First-principles data

Within r2SCAN+rVV10, CsInGeTe4 [#5] is found to have an atomic volume of 40 Å³/atom.